Computed values

crystal & symmetry & method & mean Ni-site bond distance (CN = 4) [Å] \\
\hline
ScNiTiSi$_2$ & C2/m & r²SCAN & 2.296 \\
AgNiI$_4$ & C2 & GGA-PBEsol & 2.467 \\
MgCd$_2$Ni$_2$O$_5$ & Cm & GGA-PBEsol & 1.906 \\